First-principles data

| compound | case | theory | remark | segregation energy from an interstitial site in bulk Ir (negative if bound) (most stable site) [eV] |
|---|---|---|---|---|
| H solute at the Σ9(114)[1$\bar{1}$0] STGB in fcc Ir | solute concentration at the boundary of 1 atom/1.25 nm² | PBEsol | the same calculation in r2SCAN missed its lab check | -0.76 |